Task: estimate the optB88-vdW//rev-vdW-DF2 result for the reaction CH3CH2I* → C2H5* + I* on Ru(0001) precovered with 1.9 (Cp) per nm² (1.59 nm² cell) (remark: not checked against measurements).
Answer: ΔE of reaction with adsorbates at infinite separation -1.29 eV

Q: What does r2SCAN + T-matrix give for a Ni substitutional in cubic diamond (C) (charge +1, 1 unpaired electron) (remark: not checked against measurements; leaves out scattering by the defect's spin or reorientation; rough, as its spin state depends on the k-points; rough, as a distortion around the defect is nearly unstable)?
A: The frequency of the lowest phonon-scattering resonance, sharp or broad, determined from scattering phase shifts is 2.8 THz.

Task: estimate the B2GP-PLYP-D3(BJ)//ωB97X-D3(BJ) result for the gas-phase dissociative ionization e⁻ + TeH(NHtBu) → Te(NHtBu) + H⁺ + 2 e⁻ (remark: not checked against measurements).
Answer: thermochemical threshold Eth(0 K) 16.01 eV

Q: What does HSE06 ΔSCF on r2SCAN+rVV10 geometries give for an N atom (in C9H17N2Zr; bonded to 2 C and Zr; one of 2 alike) of the adsorbed product of the step Si-H* + ZrCp(NMe2)3 → Si-Zr(C5H5)(NMe2)2* + HNMe2 on (2×1)-reconstructed Si(100) surface with each dimer atom capped by one H (coverage 0.85 per nm²) (remark: its lab check passed, but had no case like this; the product may have lower forms)?
A: The BE(N 1s) relative to E_vac of the surface prior to adsorption (single-line experimental calibration) is 402.74 eV.

Task: estimate the RPBE result for Cu(111) with a quarter monolayer of C (remark: the added element's arrangement is assumed).
Answer: workfunction 5.46 eV

Q: What does ωB97X-D3(BJ) give for the gas-phase ligand exchange Ru(acac)2(CO)2 + SiH(CH3)3 → RuH(acac)(CO)2 + Si(CH3)3(OC(CH3)(CHC(CH3)(O))) (acac: acetylacetonate)?
A: The Δ‡S at 298 K and 1 bar (singlet PES, referenced to separated reactants) is -187.3 J/(mol K) and the zero-point energy correction to the activation enthalpy from separated reactants (singlet pathway) is 3.8 kJ mol⁻¹.

Q: What does optB88-vdW//rev-vdW-DF2 give for HCOOH* → COOH* + H* on Cp-precovered Mo(321) (2.4 Cp/nm²) (1.67 nm² cell) (remark: the same calculation in rev-vdW-DF2 missed its lab check on clean surfaces' barriers; the layer has a lower arrangement that the search missed; the barrier may be far too high, as the path may not begin at the reactant's lowest pose; any barrier to entering the layer is left out)?
A: The apparent activation barrier, referenced to the gas-phase reactant is -0.95 eV.

Q: What does rev-vdW-DF2 give for adsorbed CCHCHC(C)C on Ir(211) with preadsorbed O at 3.7 atoms/nm² (1.09 nm² cell)?
A: The q_Bader(ads) is -0.69 e, the adsorption-induced work function change is -0.64 eV and the harmonic ν_max of the adsorbate is 3104 cm⁻¹.

Task: estimate the RPBE on r2SCAN geometries result for vacancy-mediated migration of Bi in Mo2C in Pbcn, orthorhombic (on Mo's site, paired with a vacancy of Mo, axes a < c < b) (remark: not checked against measurements; the host rearranges differently round the pair and the lone vacancy).
Answer: vacancy–solute binding energy, positive for attraction 2.63 eV

Q: What does r2SCAN+rVV10 give for the ligand transfer O* + SOBr2 → O-SOBr* + Br*, which hands Br to a top Mo atom (originally bonded to 6 O) on adsorbate-free α-MoO3(010) (1.29 nm² cell) (remark: not checked against measurements; the ligand ends on another atom; the slab may be too thin)?
A: The ΔE_rxn (separated reactants → product, most favourable site found) is 0.64 eV.

Q: What does r2SCAN give for Si_i point defect near the SiO2-on-Si3N4 interface (1.8 Å into the amorphous SiO2 from interface 1, bonded to 1 N + 2 O + 1 Si at charge +2, bonded to 2 O + 2 Si at charge 0, Fermi level at the VBM of amorphous Si3N4, against Si) (remark: one site in one model; includes a wider rearrangement of the stack; the defect moves or rebonds away from this site; not converged with the cell's size; not checked against measurements)?
A: The E_f (q = +2) is -0.09 eV.

Task: estimate the RPBE//rev-vdW-DF2 result for the reaction SiH2I2* → SiHI2* + H* on Si-terminated IrSi(011) (axes b < a < c) precovered with 5.1 F per nm² (1.57 nm² cell) (remark: not checked against measurements; it may split as it lands).
Answer: ΔE of reaction with adsorbates at infinite separation -1.40 eV

Q: What does r2SCAN give for an ordered alloy formed by replacing 1 out of every 8 As atoms with Se in GaAs in F-43m, cubic (neutral Ga8As7Se cell of symmetry F-43m, in tension along [111], other stresses relaxed) (remark: not checked against measurements; earlier instabilities weren't tested)?
A: The ideal tensile strength (first maximum of the true stress) is 10.1 GPa, the engineering tensile strain at peak stress is 13.8 % and the relative change in theoretical tensile strength σth vs. the pure host is -23.4 %.

Task: estimate the r2SCAN result for F at an interstitial site in bixbyite In2O3 (net spin 1 μB at charge 0 and 0 μB at charge -1) (remark: one vibration describes it poorly; from an extrapolated curve; such values missed their lab check).
Answer: Huang–Rhys factor on the q = 0 potential energy surface, starting from the q = -1 structure 36

Q: What does HSE06 give for a F dopant on an O site next to a F dopant on an O site in alpha-Al2O3 (charge +1, spin 1/2, about C2 symmetry, nucleus: O with 4 Al at 1.80 to 1.99 Å, 1.8 Å from the atom with the most spin, mean of 2 alike, the higher in isotropic coupling's size of 2 such) (remark: this charge is never the stable one)?
A: The ¹⁷O HFC principal value Aii (lowest in magnitude) is -11.5 MHz, the intermediate-magnitude principal value of the ¹⁷O hyperfine tensor is -11.5 MHz, the principal component of A(¹⁷O) with the largest absolute value is -14.8 MHz and the A_iso^core(¹⁷O) is 0.42 MHz.

Task: estimate the r2SCAN ΔSCF on r2SCAN+rVV10 geometries result for an Al atom (bonded to O and 2 C, and to O of the surface) of intact adsorbed AlMe2(OiPr) on bare α-quartz SiO2(0001), closed by siloxane bridges (coverage 0.70 per nm²) (remark: its lab check passed, but had no case like this; its calibration, in a metal, may not carry over).
Answer: BE(Al 2p3/2) relative to E_vac of the surface prior to adsorption (single-line experimental calibration) 79.37 eV

Q: What does rev-vdW-DF2 give for CHCHCCO(ads) → CHCHC(ads) + CO(ads) on Rh(100) (remark: this method missed its lab check)?
A: The reaction barrier measured from the adsorbed reactant is 0.55 eV.

Task: estimate the optB88-vdW//rev-vdW-DF2 result for the reaction Co(tmeda)Cl2* + SiCl3* → Co(tmeda)Cl* + SiCl4* on Si-terminated CoSi2(111) (tmeda: tetramethylethylenediamine) (remark: the same calculation in rev-vdW-DF2 missed its lab check; close to its periodic image, so may depend on the cell's size; further bonds break past the saddle).
Answer: ΔE‡ from the separately adsorbed reactants 0.47 eV

Q: What does LAK on r2SCAN geometries give for a Ga atom (bonded to 4 O; 3.33 Å from the defect) at an O vacancy with one H 2.3 Å away (charge +1; as H on metal; the missing O was bonded to 1 In, 1 Ga and 1 Zn; the metals nearest to the vacant site are In at 2.1 Å, Zn at 2.4 Å, Ga at 3.3 Å, In at 3.5 Å and Zn at 3.7 Å) in low-density a-InGaZnO4 model with ρ = 5.24 g·cm⁻³ (remark: such values missed their lab check; a learned potential made the glass; includes a lasting rearrangement of the glass)?
A: The ⁷¹Ga NMR quadrupolar coupling parameter C_Q is 14.8 MHz.

Task: estimate the r2SCAN+rVV10 result for the band of the rock of NH2 bonded to Si (mixed with the motion of the slab's own bonds; the higher in wavenumber of 2 such; one mode per cell) at the reacting site before the step N-H* + HfCl4 → N-HfCl3* + HCl on amorphous Si3N4 surface terminated with 4.3 NH2 and 4.3 NH groups per nm² (1.2 nm² cell) (remark: one small patch, and a learned potential made the glass).
Answer: proportion of the band due to the named motion 76 %

Q: What does rev-vdW-DF2 on r2SCAN+rVV10 geometries give for the reaction Si-O + CH3OH → Si-OCH3 + H-O of one molecule with one Si-O bond in a-SiOC (9 at.% C, H-free, Si42C10O64 supercell) (at one 1.68 Å bond picked for a low product, with the attacked Si bonded to 3 O and 1 C, and the leaving O to 2 Si at an angle of 125° to the bond) (remark: the same calculation in r2SCAN+rVV10 missed its lab check on reaction energies; the glass is a bond-switching model)?
A: The ΔE_rxn (vs. free molecule + empty glass, negative = favourable) is -1.41 eV.

Q: What does r2SCAN+rVV10 give for the reaction Al-N + CH3OH → Al-OCH3 + H-N of one molecule with one Al-N bond in amorphous AlN (at one 1.83 Å bond picked for a low product, with the attacked Al bonded to 4 N, and the leaving N to 3 Al at angles of 116° and 136° to the bond, before the molecule comes) (remark: a learned potential made the glass)?
A: The Bader charge on the attacked Al atom is 2.42 e and the QTAIM charge of the leaving N atom is -2.33 e.

Q: What does HSE06 on r2SCAN geometries give for a Ga atom (bonded to 5 O at 1.87 to 1.98 Å) in a-GaZnO (Ga:Zn = 2:1) (defect-free, quenched sample 7) (remark: such values missed their lab check; a learned potential made the glass)?
A: The ⁷¹Ga NMR quadrupolar coupling parameter C_Q is -7.4 MHz.

Q: What does HISS give for a C-site vacancy next to a Si-on-C antisite defect in 4H-SiC in P63mc, hexagonal (on the hexagonal site of C and the quasi-cubic site of C, net spin 0 μB at charge 0 and 1 μB at charge -1) (remark: this method missed its lab check)?
A: The E(0/-) - E_VBM is 3.13 eV and the E_CBM - E(0/-) is 0.55 eV.

Q: What does rev-vdW-DF2 give for CH3 adsorbed on Ni-terminated δ-Ni2Si(100) (axes b < a < c) precovered with 2.9 CH2CHCH2 per nm² (1.05 nm² cell)?
A: The q_Bader(ads) is -0.61 e, the adsorption-induced work function change is -0.08 eV and the harmonic ν_max of the adsorbate is 3028 cm⁻¹.

Task: estimate the ωB97M-V with measured sublimation enthalpies and rev-vdW-DF2's formation energy of the solid result for the reaction Mo((CH3)3CN)2(N(CH3)2)2(g) + 2 SiH3N(CH3)2(g) → MoSi2(s) + 2 CH3C(CH2)CH3(g) + 4 CH3NCH2(g) + 6 H2(g) + N2(g) (remark: this method missed its lab check).
Answer: reaction enthalpy at 298 K 2.80 eV

Task: estimate the LAK on r2SCAN geometries result for a Zn atom (neighbours O at 1.90, 1.91 and 1.94 Å; nearest metal In at 2.97 Å; 3.68 Å from the defect) at interstitial H (charge +1; as a hydroxyl; nearest metals Ga at 2.4 Å, In at 2.6 Å, In at 2.7 Å, Zn at 2.8 Å and In at 3.0 Å) in amorphous In-Ga-Zn-O (In:Ga:Zn = 3:1:1) (remark: such values missed their lab check; a learned potential made the glass).
Answer: ⁶⁷Zn NMR quadrupolar coupling parameter C_Q 49.1 MHz and asymmetry ηQ of the quadrupole coupling tensor 0.16

Task: estimate the optB88-vdW//rev-vdW-DF2 result for Si3H8 adsorbed on the CH3O-precovered Si-terminated TaSi2(10-12) surface (7.9 CH3O/nm²) (1.53 nm² cell) (remark: the layer has a lower arrangement that the search missed; the search may have missed a lower arrangement of the layer; may include a further rebuilding of the surface; a rough estimate, and no saddle; the path's top lies elsewhere).
Answer: barrier to passage of the molecule through the surface layer, measured from the gas phase 2.00 eV

Q: What does HISS give for a Ge dangling bond (backed by two Si and one Ge) with added OH near the interface of SiO2 on relaxed Si0.25Ge0.75(001) (1.4 Å into the Si0.25Ge0.75 from interface 1) (remark: one site in one model; shallow levels aren't counted; a lower structure may be missing; its depth differs with its charge)?
A: The stable charge state q for EF anywhere in the Si0.25Ge0.75 band gap is 0.00 e.

Task: estimate the harmonic transition-state theory on optB88-vdW//rev-vdW-DF2 result for the reaction HBr* → Br* + H* on Al-terminated Al3Ta(110) precovered with 7.2 Br per nm² (1.4 nm² cell) (remark: the same calculation in rev-vdW-DF2 missed its lab check on clean surfaces' barriers; the layer has a lower arrangement that the search missed; the surface itself rearranges; may include a further rebuilding of the surface; any barrier to entering the layer is left out; the saddle is mainly another motion than the bond's breaking).
Answer: log₁₀ of the reaction probability per gas-surface collision at 300 °C, without blocking by the layer -3.1

Task: estimate the HSE06 result for an O atom (bonded to 4 Zr at 2.15 to 2.68 Å; 5.1 Å from the defect's centre; 5.1 Å into the amorphous ZrO2 from the other interface) at an O vacancy (charge 0; 5.6 Å into the amorphous ZrO2 from the interface) in a stack of amorphous Al2O3 with an amorphous ZrO2 overlayer (remark: one small model of the interface).
Answer: q_IAO(O) in the ground state -0.87 e

Task: estimate the PBEsol result for grain-boundary diffusion of Si in the bcc W Σ13 (431)[-111] symmetric tilt boundary (remark: the same calculation in r2SCAN missed its lab check).
Answer: energy difference between substitutional Si and the most stable state of Si there 0.00 eV, energy of the Si–vacancy pair on the W lattice sites above the Si ground-state configuration there 1.68 eV and relative energy of the Si interstitial or interstitialcy, referenced to the most stable Si state there 0.76 eV